Crystal; Space group; Case; Theory; Result
hcp cobalt metal; -; moments alternating up-down-up-down; DFT (PBEsol); average distance from each atom to its closest neighbor 2.435 angstrom
Sr3Ag2Zn2P4; P-3m1; +2.4% biaxial strain in the (10-10) plane, other dimensions held; r2SCAN meta-GGA; "average distance from each atom to its closest neighbor 2.682 angstrom; smallest first-neighbour distance of silver 2.499 angstrom; largest Ag–ligand distance in the first coordination shell 2.510 angstrom"
LaH₂Br; #166; same cell size and shape as LaH₂I; r²SCAN+D3(BJ); "average distance from each atom to its closest neighbor 2.549 angstrom; mean Br-site bond distance (CN = 7) 3.136 angstrom"
Y₃Si₂C₂; #139; same cell size and shape as U₃Si₂C₂; DFT (PBEsol); "average distance from each atom to its closest neighbor 2.059 angstrom; average distance from the Y site to the atoms in its nearest-neighbour shell 2.770 angstrom"
Ti₄VAl₃; #139; same cell size and shape as Ti₄VGa₃; r2SCAN meta-GGA; "average distance from each atom to its closest neighbor 2.686 angstrom; average distance from the Al site to the atoms in its nearest-neighbour shell 2.859 angstrom"
LiIrSn2O6; R3; on the lattice of LiIrPb2O6; r2SCAN meta-GGA; "average distance from each atom to its closest neighbor 2.086 angstrom; mean Sn-site bond distance (CN = 6) 2.155 angstrom"
MgRh₂S₄; #227; same cell size and shape as MnRh₂S₄; r2SCAN meta-GGA; "average distance from each atom to its closest neighbor 2.373 angstrom; mean Mg-site bond distance (CN = 4) 2.422 angstrom"
MnRu₅Ga₄; #123; same cell size and shape as MnCo₅Ga₄; DFT (PBEsol); "average distance from each atom to its closest neighbor 2.446 angstrom; average distance from the Ru site to the atoms in its nearest-neighbour shell 2.541 angstrom"
RbAgHgSe₂; #119; same cell size and shape as RbAgHgTe₂; HSE06 hybrid DFT; "average distance from each atom to its closest neighbor 3.041 angstrom; mean Se-site bond distance (CN = 4) 2.803 angstrom"
CH₃N₃O₂Se; #2; same cell size and shape as CH₃N₃O₂S; HSE06+D3; "average distance from each atom to its closest neighbor 1.266 angstrom; mean Se-site bond distance (CN = 2) 1.610 angstrom"
HfPtS₄; #2; same cell size and shape as HfPtSe₄; r²SCAN+D3(BJ); "average distance from each atom to its closest neighbor 2.444 angstrom; mean S-site bond distance (CN = 3) 2.501 angstrom"
C₄HN₅; #14; uniaxial [100] strain of +1.5%, laterally clamped; r²SCAN+D3(BJ); "average distance from each atom to its closest neighbor 1.196 angstrom; smallest first-neighbour distance of hydrogen 1.022 angstrom; largest H–ligand distance in the first coordination shell 1.022 angstrom"